hydroxylated bixbyite Y2O3(111), with 3.1 bridging OH per nm² was studied in r2SCAN+rVV10 (remark: a thin slab's edges, which may be those of its other face), where its VBM energy with respect to the vacuum level equals -5.10 eV and its CBM vs. vacuum equals -1.26 eV.

GaN(0001), with OH on three in four of the top Ga atoms and H2O on the rest was studied in HSE06//r2SCAN+rVV10 (remark: the slab has an unscreened polarization field; the surface is metastable, as it has a lower form; a thin slab's edges, which may be those of its other face), where its VBM energy with respect to the vacuum level equals -7.14 eV and its CBM vs. vacuum equals -3.72 eV.